| Crystal | Symmetry | System | Functional | Result |
|---|---|---|---|---|
| 1H-NbS2 monolayer, free-standing, with one top-side S point vacancy and one Sc atom | - | initial adsorption site, atom arriving from below | rev-vdW-DF2 | Bader charge of Sc 1.57 e; Hirshfeld moment of Sc 0.00 μB; net spin moment 0 μB; shortest Sc-S distance 2.33 Å; shortest Sc-Nb distance 3.27 Å |
| SiC | P63mc | Sc on Si's site at the triple Shockley stacking fault (5,3) on (0001), 4H polytype, Zhdanov numbers counted towards the Si face, charge -1 | r2SCAN (VASP) | Bader charge of Sc (on the site nearest the fault plane) 1.7 e; shortest Sc-C distance (on the site nearest the fault plane) 2.102 Å; displacement of Sc off its site (on the site nearest the fault plane) 0.01 Å; Bader charge of Sc (far from the fault) 1.7 e; shortest Sc-C distance (far from the fault) 2.107 Å; displacement of Sc off its site (far from the fault) 0.07 Å |
| Ta | Im-3m | Sc on Ta's site at the top of the slip by 1/2[1-11] on (110) | r²SCAN | Bader charge of Sc (on the site nearest the fault plane) 1.32 e; distance from Sc to its nearest atom (on the site nearest the fault plane) 2.917 Å; Bader charge of Sc (far from the fault) 1.35 e; distance from Sc to its nearest atom (far from the fault) 2.93 Å; relaxation volume (far from the fault) 3.6 Å³ |
| cubic Sc2O3 | Ia-3 | F on O's site next to interstitial H, charge 0 | r²SCAN | Bader charge of Sc (one atom 0.5 Å from the defect's centre) 2.03 e; Bader charge of O (one atom 1.7 Å from the defect's centre) -1.36 e; Bader charge of O (one atom 2.1 Å from the defect's centre) -1.37 e; Bader charge of O (one atom 2.6 Å from the defect's centre) -1.35 e; Bader charge of Sc (one atom 3.3 Å from the defect's centre) 2.06 e; Bader charge of Sc (one atom 3.4 Å from the defect's centre) 2.08 e |
| carbon | Fd-3m | substitutional Sc solute on the C site at a coherent (111) twin boundary, in the q = -1 charge state | r²SCAN | Bader charge of Sc (on the site nearest the fault plane) 1.47 e; distance from Sc to its nearest atom (on the site nearest the fault plane) 1.876 Å; Bader charge of Sc (far from the fault) 1.47 e; distance from Sc to its nearest atom (far from the fault) 1.884 Å |